| crystal | symmetry | theory | result |
|---|---|---|---|
| LaVTeO6 | P-42_1m | r2SCAN+rVV10 | density 5.40 g/cm^3; formation energy ΔEcp relative to the most competing phases 157 meV atom⁻¹; cohesive energy per atom 5.62 eV atom⁻¹ |
| FeAuF5 | P-1 | r2SCAN+U | site magnetic moment (max.) 4.03 μB; saturation magnetisation μ_0M_s 0.00 T; energy advantage of parallel spin alignment over the best alternative arrangement -26 meV per magnetic atom |